{"compound": "Ti₃Ag", "space_group": "#221", "system": "+2% equibiaxial strain in (001), other strain components zero", "method": "EAM (force field)", "energy difference ΔE with respect to the unstrained lattice [meV atom⁻¹]": 9.179, "average in-plane stress (σ_xx + σ_yy)/2 (tensile > 0) [GPa]": 3.954}
{"compound": "ordered Sn₀.₅Ge₀.₅O₂", "space_group": "#65", "system": "uniaxial strain ε = -3% along [001]", "method": "DFT-PBE", "energy difference ΔE with respect to the unstrained lattice [meV atom⁻¹]": 9.647, "uniaxial tensile stress (negative in compression) [GPa]": -9.274}
{"compound": "α-quartz SiO₂", "system": "+1.6% isotropic strain within the (0001) plane", "method": "SCAN", "remark": "doubtful: it includes the strain energy of another functional's geometry", "energy difference ΔE with respect to the unstrained lattice [meV atom⁻¹]": -1.570}
{"compound": "LuScSi₂O₇", "space_group": "#5", "system": "+1.5% isotropic strain within the (001) plane", "method": "DFT-PBEsol", "energy difference ΔE with respect to the unstrained lattice [meV atom⁻¹]": 3.608, "average in-plane stress (σ_xx + σ_yy)/2 (tensile > 0) [GPa]": 3.379}
{"compound": "GaAlAsSb", "space_group": "#156", "system": "-1% isotropic strain within the (0001) plane", "method": "PBE+D3(BJ)", "energy difference ΔE with respect to the unstrained lattice [meV atom⁻¹]": 2.386, "average in-plane stress (σ_xx + σ_yy)/2 (tensile > 0) [GPa]": -1.459}
{"compound": "Mg5Cd3S8", "space_group": "P222", "system": "-1% uniaxial strain along [100]", "method": "DFT-PBEsol", "energy difference ΔE with respect to the unstrained lattice [meV atom⁻¹]": 0.214, "uniaxial tensile stress (negative in compression) [GPa]": -0.258}
{"compound": "Bi3Sb3SeS2Te6", "system": "sheet, +1.6% biaxial strain in its plane", "method": "PBE+D3(BJ)", "energy difference ΔE with respect to the unstrained lattice [meV atom⁻¹]": 3.885, "mean normal membrane stress (tension positive) [N/m]": 1.224}
{"compound": "PtNi3SiGe3", "space_group": "Pm", "system": "-2.4% uniaxial strain along [001], other dimensions held", "method": "SevenNet-0 (machine-learned potential)", "energy difference ΔE with respect to the unstrained lattice [meV atom⁻¹]": 3.984, "uniaxial tensile stress (negative in compression) [GPa]": -3.857}